Calculated properties

Q: What does rev-vdW-DF2 give for Ta2WSnS8 [Cm] (at 4 GPa)?
A: The electronic density of states near the Fermi level (within about 0.4 eV) is 0.383 states/eV per atom.

Q: What does r²SCAN give for Ta5Nb3Mn4In4 [I4mm] (at 2.5 GPa)?
A: The electronic density of states near the Fermi level (within about 0.4 eV) is 0.633 states/eV per atom.

Q: What does rev-vdW-DF2 give for HfMn3Zn8 [P3m1]?
A: The electronic density of states near the Fermi level (within about 0.4 eV) is 0.659 states/eV per atom, the spin polarization near E_F is -60.24 % and the maximum local spin moment is 3.633 μ_B.

Q: What does WC give for Ca3Zn2Ga [P-3m1]?
A: The electronic density of states near the Fermi level (within about 0.4 eV) is 0.567 states/eV per atom.

Q: What does HLE17 give for RbCuInF6 [P-31m]?
A: The electronic density of states near the Fermi level (within about 0.4 eV) is 0.255 states/eV per atom, the spin polarization near E_F is -82.40 % and the maximum local spin moment is 0.731 μ_B.

Task: estimate the DFT-LDA result for Mg4Ag2Au4InHg [P2/m].
Answer: electronic density of states near the Fermi level (within about 0.4 eV) 0.250 states/eV per atom

Q: What does r²SCAN give for FeNbF6 [Fm-3m] (magnetic moments reversed on every other (311) plane)?
A: The electronic density of states near the Fermi level (within about 0.4 eV) is 0.796 states/eV per atom and the maximum local spin moment is 3.632 μ_B.

Q: What does vdW-DF give for Ti5Pb3 [P6_3/mcm] (uniaxial strain ε = -1.2% along [0001])?
A: The electronic density of states near the Fermi level (within about 0.4 eV) is 1.049 states/eV per atom.

Task: estimate the optB86b-vdW result for Ti6PdSn [P3].
Answer: electronic density of states near the Fermi level (within about 0.4 eV) 1.212 states/eV per atom

Task: estimate the rev-vdW-DF2 result for ordered Ta0.25Nb0.75N [C2/c].
Answer: electronic density of states near the Fermi level (within about 0.4 eV) 0.204 states/eV per atom

Q: What does GGA-PBEsol give for Co3Ni3Ge2Si4 [Pm] (shear strain of +2.25% between the [100] and [010] directions)?
A: The electronic density of states near the Fermi level (within about 0.4 eV) is 0.535 states/eV per atom, the strain energy per atom is 2.219 meV/atom and the shear stress component is 2.721 GPa.

Task: estimate the HSE12s result for ZnAl2B6 [P63/mmc].
Answer: electronic density of states near the Fermi level (within about 0.4 eV) 0.091 states/eV per atom